DFT results

With r²SCAN, we obtain for AgAsO3(1 1 0) surface in C2/m (film thickness 12.2 Å) an electron affinity χ of 5.31 eV.